r²SCAN+rVV10 run on normal-density amorphous SiO2 generated by bond switching, one NO molecule, at one cell's lowest site, centred 3.1 Å from the nearest atom of the undisturbed glass, closest contact O to O 2.92 Å, at rest (remark: the glass is a bond-switching model; the search can miss sites where the gas takes an electron or reacts) finished: net Bader charge on the molecule = -0.01 e, fraction of the free-molecule spin retained on the molecule = 0.99, molecular bond distance d_mol = 1.166 Å, max. glass-atom displacement = 0.04 Å, glass-network distortion energy ΔE_dist = 0.00 eV